{"formula": "fluorinated ZnO(10-10) (wurtzite) with F at 11.9 per nm²", "case": "surface Zn atom (bonded to 2 F and O, and to N of the adsorbate; 0.2 Å below the adsorbate-free surface's top heavy atom) beside intact adsorbed aniline, adsorbate coverage of 0.75 per nm²", "xc": "PBEsol ΔSCF on r2SCAN+rVV10 geometries", "remark": "its lab check passed, but had no case like this; the surface is metastable, as it has a lower form; its calibration, in a metal, may not carry over; a bond of the surface opens", "binding energy Eb of the zinc 2p3/2 level with respect to the vacuum level of the surface without adsorbates (calibrated to one measured line) [eV]": 1028.42}
{"formula": "bare zinc-blende ZnS(110)", "case": "surface Zn atom (bonded to 3 S, and to Br of the adsorbate; 0.1 Å below the adsorbate-free surface's top heavy atom) beside reacted HBr (split into Br (on Zn) and H (on S)), coverage 0.82 per nm²", "xc": "HSE06 ΔSCF on r2SCAN+rVV10 geometries", "remark": "its lab check passed, but had no case like this; its calibration, in a metal, may not carry over; other products may be lower", "binding energy Eb of the zinc 2p3/2 level with respect to the vacuum level of the surface without adsorbates (calibrated to one measured line) [eV]": 1026.87}